DFT results

crystal; symmetry; method; volume per atom [Å³ per atom]
ordered Mg0.75Zn0.25O; Pm-3m; PET-OMAD-S (machine-learned potential); 9.5
RuCo4Si10; R-3m; PET-OMat-S (machine-learned potential); 13.3